HfTa2VC3 in R3m; r²SCAN (remark: doubtful); phonon resistivity ρ_ph perpendicular to c at T = 300 K 188.7 μΩ·cm; c-axis ρ_e-ph at 300 K 128.8 μΩ·cm; electron-phonon coupling parameter 1.371; average distance an electron travels between collisions at 300 K 1.080 nm